According to DFT-r2SCAN, Sc$_{7}$Mg$_{2}$Co$_{2}$ [Imm2, No. 44] has a mean Bader charge (Sc) of 1.02 e, a mean Bader charge (Mg) of -0.75 e and a mean Bader charge (Co) of -2.81 e.
At the r²SCAN+rVV10 level, NaLi$_{2}$InBr$_{6}$ [R3, No. 146] shows a mean Bader charge (Na) of 0.87 e, a mean Bader charge (Li) of 0.91 e, a mean Bader charge (In) of 1.55 e and a mean Bader charge (Br) of -0.71 e.
At the DFT-r2SCAN level, Ac$_{2}$Ni$_{2}$In [Cmmm, No. 65] shows a mean Bader charge (Ac) of 1.42 e, a mean Bader charge (Ni) of -0.95 e and a mean Bader charge (In) of -0.93 e.
At the DFT-r2SCAN level, LiTlSiF$_{6}$ [P312, No. 149] shows a mean Bader charge (Li) of 0.92 e, a mean Bader charge (Tl) of 0.94 e, a mean Bader charge (Si) of 3.41 e and a mean Bader charge (F) of -0.88 e.
At the DFT-r2SCAN level, Ca$_{2}$Cu$_{3}$ZnP$_{4}$ [P$\bar{4}$m2, No. 115] shows a mean Bader charge (Ca) of 1.44 e, a mean Bader charge (Cu) of 0.12 e, a mean Bader charge (Zn) of 0.56 e and a mean Bader charge (P) of -0.95 e.
At the DFT-r2SCAN level, CaZn$_{2}$N$_{2}$ [P$\bar{3}$m1, No. 164] shows a mean Bader charge (Ca) of 1.45 e, a mean Bader charge (Zn) of 0.93 e and a mean Bader charge (N) of -1.66 e.
At the DFT-r2SCAN level, Y$_{12}$Cu$_{6}$Al [Im$\bar{3}$, No. 204] shows a mean Bader charge (Cu) of -1.85 e and a mean Bader charge (Al) of -2.62 e.
According to DFT-r2SCAN, TiCoP [Pnma] has a mean Bader charge (Ti) of 1.45 e, a mean Bader charge (Co) of -0.21 e and a mean Bader charge (P) of -1.24 e.
According to r²SCAN+rVV10, InRhCl$_{6}$ [C2, No. 5] has a mean Bader charge (In) of 1.71 e, a mean Bader charge (Rh) of 1.02 e and a mean Bader charge (Cl) of -0.46 e.
According to r²SCAN+rVV10, Rb$_{2}$TiSe$_{3}$ [P$\bar{1}$, No. 2] has a mean Bader charge (Rb) of 0.82 e, a mean Bader charge (Ti) of 1.67 e and a mean Bader charge (Se) of -1.10 e.
According to DFT-r2SCAN, ScZrCu$_{3}$ [C2/m, No. 12] has a mean Bader charge (Sc) of 1.52 e, a mean Bader charge (Zr) of 1.36 e and a mean Bader charge (Cu) of -0.96 e.
According to r²SCAN+U, CaNi2F6 [P-31m] has a mean Bader charge (Ca) of 1.72 e, a mean Bader charge (Ni) of 1.49 e and a mean Bader charge (F) of -0.78 e.
According to DFT-r2SCAN, LaNiCu$_{2}$ [Cmcm, No. 63] has a mean Bader charge (La) of 1.36 e, a mean Bader charge (Ni) of -0.51 e and a mean Bader charge (Cu) of -0.43 e.
At the DFT-r2SCAN level, Fe$_{4}$ZnAl [Cmcm, No. 63] shows a mean Bader charge (Fe) of -0.26 e, a mean Bader charge (Zn) of -0.31 e and a mean Bader charge (Al) of 1.33 e.
According to DFT-r2SCAN, FeAu$_{8}$ [I4/mmm, No. 139] has a mean Bader charge (Fe) of 0.88 e and a mean Bader charge (Au) of -0.11 e.
According to r²SCAN+rVV10, Lu(NO$_{3}$)(OH)$_{2}$ [P2$_{1}$, No. 4] has a mean Bader charge (Lu) of 2.28 e, a mean Bader charge (N) of 0.91 e, a mean Bader charge (H) of 0.60 e and a mean Bader charge (O) of -0.88 e.